Simulation summary

## GaAlNAs [P3m1], point defect C<sub>N</sub>, 1/9 substitution
MACE-MPA-0 (machine-learned potential) results
energy of substitution: 2.1 eV